amorphous In-Ga-Zn oxide (In:Ga:Zn = 2:3:1), O atom (bonded to 1 In and 2 Ga; 2.98 Å from the defect) at an O vacancy (charge 0; the missing O was bonded to 1 In, 2 Ga and 1 Zn; nearest metals In at 1.6 Å, Ga at 1.7 Å, Ga at 2.3 Å, Zn at 2.8 Å and Ga at 3.4 Å) by HSE06 on r²SCAN geometries (remark: such values missed their lab check; a learned potential made the glass) → quadrupole coupling C_Q of ¹⁷O 6.00 MHz
HfSiO4 (space group I41/amd), Si on Hf's site next to Si on Hf's site, charge +3, spin 3/2, about C1 symmetry, nucleus: Si with 4 O at 1.60 to 1.70 Å, 1.7 Å from the atom with the most spin by DD-PBE0 on HSE06 geometries (remark: the isotropic part lacks core polarization) → isotropic ²⁹Si hyperfine coupling a 10.9 MHz, axial ²⁹Si hyperfine coupling b (A∥ = a + 2b) -0.38 MHz
AlN, layered hexagonal, buckling suppressed by constraint, cation-site dopants Mg (8.33%) and Hf (8.33%), +2% biaxial strain relative to the wurtzite phase's (0001) plane, one Al₄₀Mg₄Hf₄N₄₈ SQS cell by r²SCAN+rVV10 → mean Bader charge of Al 2.52 e, mean Bader charge of Mg 1.70 e, mean Bader charge of Hf 2.33 e, mean Bader charge of N -2.44 e
the gas-phase abstraction Co(Me-amd)2 + OH → Co(CH3NC(CH2)NCH3)(Me-amd) + H2O, Me-amd: N,N'-dimethylacetamidinate by ωB97M-V//ωB97X-D3(BJ) (remark: this method missed its lab check on transition metals' reaction enthalpies; a ground state's spin is unsure) → reaction enthalpy at 298 K -80.1 kJ/mol, Gibbs energy of reaction at 100 °C and 1 bar -83.5 kJ/mol, Gibbs energy of reaction at 200 °C and 1 bar -84.9 kJ/mol, Gibbs energy of reaction at 300 °C and 1 bar -86.3 kJ/mol, Gibbs energy of reaction at 400 °C and 1 bar -87.8 kJ/mol
(0001) surface of β-Si₃N₄ terminated by F (6.0 nm⁻²) and NH (6.0 nm⁻²), etch step (*N)2(*NH)SiF + HF(g) → (*N)(*NH)SiF2 + *NH (HF breaking the Si-N back bond (to *N)), simulation cell of 1.50 nm² by r²SCAN+rVV10 (remark: the product has a lower form) → length of the new Si-F bond in the product 1.59 Å, length of the new N-H bond in the product 1.01 Å
fluorinated (101̄0) facet of wurtzite-phase ZnO carrying 11.9 F per square nanometre, ligand transfer F* + SnCl2 → Cl* + SnFCl, which hands Cl to a top Zn atom (originally bonded to 4 F and 1 O), surface area of 1.34 nm² per cell by rev-vdW-DF2//r²SCAN+rVV10 (remark: not checked against measurements; the surface is metastable, as it has a lower form) → energy of the most strongly bound state found (relative to the separated reactants) -1.68 eV, reaction energy (from the most strongly bound state found to the separated products) 1.36 eV
pristine monoclinic HfO₂(1̄11), surface Hf atom (bonded to 6 O, and to N of the adsorbate; 0.8 Å below the adsorbate-free surface's top heavy atom) beside intact adsorbed SiH3(NiPr2), areal coverage of 0.76 per square nanometer by HSE06 ΔSCF on r²SCAN+rVV10 geometries (remark: its lab check passed, but had no case like this; at best metastable, as a reacted form is lower; less sure for a transition metal in a compound) → core-level Hf 4f7/2 binding-energy shift (relative to the substrate's own line) -0.01 eV
hydroxylated bixbyite In2O3(111), with 3.4 bridging OH per nm², band of the O-H stretch of weakly hydrogen-bonded OH bonded to three In (one mode per cell) at the reacting site after the step O-H* + HfCl4 → O-HfCl3* + HCl, 1.8 nm² cell by PBEsol (remark: such values missed their lab check in r2SCAN+rVV10; the product may have lower forms) → harmonic wavenumber 3436 cm-1
amorphous multicomponent oxide with In, Ga and Zn cations in a mole ratio of 1:2:1, O atom (bonded to 1 In, 1 Ga and 2 Zn; 3.15 Å from the defect) at an O vacancy (charge 0; the missing O was bonded to 1 In and 2 Ga; nearest metals Ga at 1.5 Å, Ga at 1.8 Å, In at 2.9 Å, In at 2.9 Å and Zn at 3.2 Å) by HSE06 on r²SCAN geometries (remark: such values missed their lab check; a learned potential made the glass) → quadrupole coupling C_Q of ¹⁷O -2.24 MHz
arsenic replacing one tantalum atom 3.7 Å below the nitrogen-terminated (101̄1) face of ε-phase TaN by rev-vdW-DF2 (remark: metastable, as a structure with a displaced host atom lies lower) → height of As above the clean surface's top atoms -3.65 Å, displacement of As from the lattice site 0.28 Å, distance from As to the nearest N 2.08 Å, distance from As to the nearest Ta 2.81 Å, Bader charge of As 0.89 e, largest displacement of a host atom 0.26 Å
gas-phase abstraction from the tantalum complex Ta(N(CH₃)₂)5 by OH, yielding Ta(CH₃NCH₂)(N(CH₃)₂)4 and H₂O by r²SCAN-D4//ωB97X-D3(BJ) (remark: the same calculation in ωB97M-V missed its lab check on transition metals' reaction enthalpies) → reaction enthalpy at 298 K -133.9 kJ/mol
amorphous In-Ga oxide (In:Ga = 1:5), O atom (bonded to 1 In and 2 Ga; 2.58 Å from the defect) at an O vacancy (charge 0; the missing O was bonded to 2 In and 2 Ga; nearest metals Ga at 1.0 Å, Ga at 2.2 Å, In at 2.2 Å, In at 2.8 Å and Ga at 3.2 Å) by r²SCAN (remark: such values missed their lab check; a learned potential made the glass) → quadrupole coupling C_Q of ¹⁷O 5.97 MHz, field-gradient asymmetry η 0.73
the gas-phase protolysis ScBr3 + CH3CH2OH → Sc(CH3CH2O)Br2 + HBr by CCSD(T)//ωB97X-D3(BJ) (remark: the same calculation in ωB97M-V missed its lab check on transition metals' reaction enthalpies) → reaction enthalpy at 298 K 5.3 kJ/mol
reaction Rh(Me-amd)(CO)2* + O* → Rh(CO)2* + CH3NC(CH3)(O)NCH3* on Rh(111) precovered with 10.2 O per nm², 1.57 nm² cell, Me-amd: N,N'-dimethylacetamidinate by harmonic transition-state theory on rev-vdW-DF2 (remark: this method missed its lab check on clean surfaces' barriers; the barrier may be too high, as the path starts above the reactants' lowest state; DFT didn't follow the whole path; may be too fast, as any rise to the separated fragments isn't counted) → log10 of the forward rate constant in s⁻¹ (200 °C, per site at unit coverages) -35.5, log10 of the forward rate constant in s⁻¹ (300 °C, per site at unit coverages) -26.9, log10 of the forward rate constant in s⁻¹ (400 °C, per site at unit coverages) -21.0
reaction 3 MoO2Cl2(g) + 4 NH3(g) → Mo(s) + 2 MoOCl3(g) + 2 H2(g) + 2 N2(g) + 4 H2O(g) by optB88-vdW//rev-vdW-DF2 (remark: this method missed its lab check, putting depositions too far uphill) → electronic reaction energy 4.11 eV, reaction free energy with each gas at 1 bar (200 °C) 1.50 eV, reaction free energy with each gas at 1 bar (300 °C) 1.06 eV, reaction free energy with each gas at 1 bar (400 °C) 0.61 eV
H interstitial in 4:1:1 (In:Ga:Sn) amorphous In-Ga-Sn oxide, q = -1, hydroxyl, r(O–Sn) = 2.15 Å, r(O–In) = 2.21 Å, r(H···O) = 1.87 Å for the next-nearest O by r²SCAN (remark: a learned potential made the glass; this method's wavenumbers just missed their lab check) → harmonic O-H stretch wavenumber 3506 cm-1, O-H bond length 0.976 Å, Bader charge of H 0.60 e
zinc blende Si₀.₅Ge₀.₅ (space group F4̄3m), Sn dopant on a Ge site complexed with a missing Si atom (Sn_Ge–v_Si), an ordered alloy, charge 0, spin 1, about C3v symmetry, nucleus: Si with 4 Ge at 2.39 to 2.41 Å, 2.4 Å from the atom with the most spin, mean of 6 alike by HSE06 (remark: the ground state is unsure; probably depends on the cell's size) → net spin on the atom (in its Voronoi cell) 0.040 electrons, net s spin on the atom (in its PAW sphere) 0.001 electrons, net p spin on the atom (in its PAW sphere) 0.013 electrons, net d spin on the atom (in its PAW sphere) 0.002 electrons
platinum (space group Fm3̄m), [112̄]-oriented open step edge on the (111) face, no reconstruction, monolayer-high, from the (354) vicinal surface with 11.1 Å wide terraces by PBEsol → lowering of the step energy by relaxation (per period) 486 meV, number of missing neighbours per period (within 3.32 Å, beyond the terraces') 4, step period 4.80 Å, step height 2.26 Å
the first transition state in the aqueous oxidation of the Ga-Sb bond of Ga(OH)2(H2O)-SbH2 (a cluster model of GaSb) by H2O2, 3 further explicit waters, etchant at 1 mol/L, multistep oxidation; at this point: Ga-O forms, Ga-O breaks and 3 H transfers by ωB97M-V/SMD//B3LYP-D4 → Ga-Sb Wiberg bond order (bond to the leaving group) 0.94, intrinsic atomic orbital charge on the central Ga 0.93 e, intrinsic atomic orbital charge on the leaving Sb 0.09 e, Ga-O Wiberg bond order (forming bond) 0.43
bare monoclinic ZrO₂(001) substrate, ordered monolayer of the carboxylic acid C7H6O2 (R-COOH → RCOO* + H*, R = phenyl, H* on a surface anion), Γ = 2.48 molecules nm⁻², 2/cell by optB88-vdW on rev-vdW-DF2 geometries (remark: this kind of calculation missed its lab check; such changes were mostly too negative; the surface may rebuild to a lower form; includes a rearrangement of the surface) → change in work function on coating (the step in the vacuum level, with no band bending) -1.82 eV
reaction HfI4(g) + 2 SiH2I2(g) → HfSi2(s) + 2 H2(g) + 8 I(g) by optB88-vdW//rev-vdW-DF2 (remark: this method missed its lab check, putting depositions too far uphill) → electronic reaction energy 14.78 eV, reaction free energy with each gas at 1 bar (200 °C) 11.53 eV, reaction free energy with each gas at 1 bar (300 °C) 10.86 eV, reaction free energy with each gas at 1 bar (400 °C) 10.18 eV
amorphous In-Zn oxide (In:Zn = 1:2), Zn atom (bonded to 5 O; 2.81 Å from the defect) at interstitial H (charge -1; as H on metal; nearest metals In at 1.9 Å, In at 2.0 Å, Zn at 2.8 Å, In at 2.9 Å and Zn at 3.1 Å) by r²SCAN (remark: not checked against measurements; a learned potential made the glass; usually not the lowest form at this charge; without the cell's charged background, about 0.2 eV higher per unit of positive charge; with the core hole its sign may differ) → initial-state Zn 1s binding-energy shift (relative to its element's mean in the defect-free film) -0.61 eV, initial-state Zn 1s binding-energy shift (relative to the same atom without the defect) -0.05 eV
splitting of Si(CH₃)(OH)₂–OSi(OH)₃ (a cluster mimicking low-k organosilica) at the Si–O bond by H₂PO₄⁻ under aqueous conditions, 3 additional explicit water molecules, 1 M etchant, associative mechanism by r²SCAN-D4/SMD//B3LYP-D4 (remark: this method missed its lab check) → Gibbs energy barrier at 25 °C (largest rise from the reactants or any minimum reached first) 83.8 kJ/mol, log10 of the Eyring rate per bond in s⁻¹ (25 °C, 1 mol/L of etchant) -1.9
SiH3CH3 adsorbed on Ni-terminated δ-Ni2Si(100) (axes b < a < c) precovered with 13.4 Si per nm², 1.05 nm² cell by r²SCAN+rVV10//rev-vdW-DF2 (remark: the same calculation in rev-vdW-DF2 missed its lab check on clean surfaces; it may split as it lands; it binds differently on the clean surface) → change in adsorption energy from the clean surface (positive if weaker) 1.71 eV
suspended 6-cation-layer-thick TiO₂ membrane cut parallel to the (101) plane of anatase (I41/amd), 2×1 cell, bare, 1 Ba on Ti sites and 1 O vacancy per 39 Å² cell, dopants in the outermost cation layer by r²SCAN on r²SCAN+rVV10 geometries (remark: the same calculation in r2SCAN+rVV10 missed its lab check) → segregation energy from the film's middle (negative if favorable) -1.640 eV per Ba
an In vacancy near the interface of Al2O3 on In0.5Ga0.5As(110), 7.0 Å into the In0.5Ga0.5As from interface 2, the lower (110) face of In0.5Ga0.5As against Al2O3, at a site bonded to 4 As, Fermi level at the VBM of In0.5Ga0.5As, against tetragonal In by HISS (remark: one site in one model; a hybrid's energy for a metal is a doubtful reference; not checked against measurements) → formation energy (charge 0) 4.02 eV, formation energy (charge -1) 4.47 eV, formation energy (charge -2) 5.13 eV, formation energy (charge -3) 5.88 eV
the gas-phase ligand exchange TiH3I + AlH3 → TiH4 + AlH2I by ωB97X-D3(BJ) → reaction entropy at 298 K and 1 bar -3.1 J/(mol K), zero-point contribution to the reaction enthalpy -0.5 kJ/mol
CH3 adsorbed on Si-terminated tetragonal WSi2(112) precovered with 6.4 Br per nm², 1.24 nm² cell by RPBE//rev-vdW-DF2 (remark: the same calculation in rev-vdW-DF2 missed its lab check on clean surfaces; the surface itself rearranges; the layer rearranges into a higher form than its reference, and a lower one may exist; the layer has a lower arrangement that the search missed) → adsorption energy (negative if bound) -1.19 eV, change in adsorption energy from the clean surface (positive if weaker) 1.35 eV
HfS₂-on-GaS bilayer (parallel, AbbA BcA → AbbA CaB sliding), registry given bottom first, anions in caps, strained to a shared lattice constant a by optB86b-vdW (remark: not checked against measurements; this method probably binds layers somewhat too strongly) → interlayer binding energy (in AbbA BcA stacking) 20.51 meV/Å², sliding barrier (out of AbbA BcA stacking) 18.71 meV per unit cell, sliding barrier per area (out of AbbA BcA stacking) 1.665 meV/Å², sliding barrier (out of AbbA CaB stacking) 7.37 meV per unit cell
F interstitial in 3:1:1 (In:Ga:Zn) amorphous In-Ga-Zn oxide by HSE06 (remark: a learned potential made the glass; not checked against measurements; a lower hop is often missed; one hop doesn't show how mobile it is) → standard deviation over sites of the lowest single-hop barrier (charge -1, F moves to another place) 0.29 eV
amorphous Ga-Zn oxide (Ga:Zn = 1:5), Zn atom (bonded to 4 O; 3.74 Å from the defect) at an O vacancy (charge +2; the missing O was bonded to 1 Ga and 3 Zn; nearest metals Zn at 1.8 Å, Zn at 2.1 Å, Zn at 2.3 Å, Ga at 2.5 Å and Zn at 3.2 Å) by r²SCAN (remark: such values missed their lab check; a learned potential made the glass) → quadrupole coupling C_Q of ⁶⁷Zn 15.9 MHz, field-gradient asymmetry η 0.63
zirconium orthosilicate (space group I4₁/amd), F dopant on an O site complexed with a La dopant on a Zr site (F_O–La_Zr), charge +1, spin 1/2, about C1 symmetry, nucleus: O with 1 Si at 1.66 Å and 2 Zr at 2.21 to 2.30 Å, 2.26 Å from the atom with the most spin by HSE06 (remark: the defect's images may have set the spin's place) → isotropic ¹⁷O hyperfine coupling a -54.3 MHz, axial ¹⁷O hyperfine coupling b (A∥ = a + 2b) -58.0 MHz, net spin on the atom (in its Voronoi cell) 0.349 electrons, net s spin on the atom (in its PAW sphere) 0.009 electrons, net p spin on the atom (in its PAW sphere) 0.301 electrons